First-principles data

DFT-r2SCAN run on CuHg2AlTe4 [Pmn2_1, #31], -1% [100] uniaxial strain finished: lattice constant a = 8.738 Å, lattice constant b = 7.748 Å, lattice constant c = 7.340 Å, density = 6.697 g/cm³, mean distance to the nearest neighbour = 2.654 Å, shortest distance from Al to its first shell of neighbours = 2.632 Å
DFT-r2SCAN run on PbNi2Cl6 [P-31m] finished: volume = 23.4 Å³/atom
DFT-HSE06 run on SrMnAs [P4/nmm], at 4.5 GPa (remark: doubtful: it relaxed to a cell whose proportions differ from the given one's by over 8%) finished: volume = 22.3 Å³/atom
DD-r2SCANH run on Cs2KMoF6 [Fm-3m, #225] finished: calculated band gap = 7.08 eV
DFT (LDA) run on gamma-H4NI finished: energy of formation = -0.84 eV/atom; vs measured: H4NI (Fm-3m): formation enthalpy -201.4 kJ/mol (298 K)
r2SCAN+rVV10 run on LaNi [Cmcm] finished: volume = 22.3 Å³/atom
GW (G₀W₀@r2SCAN) run on ordered Cd0.75Hg0.25Te [Fmm2, #42] finished: calculated band gap = 1.14 eV; vs measured: Cd0.75Hg0.25Te (alloy, F-43m): optical gap 1.03 eV (film, electrodeposited, annealed at 300 C, optical absorption)
MACE-MPA-0 (machine-learned potential) run on Nb6Cr5Ni [Immm, #71], -3.6% strain along the [001] axis, no transverse cell relaxation finished: energy relative to the unstrained cell = 19.05 meV/atom, uniaxial stress, positive in tension = -11.82 GPa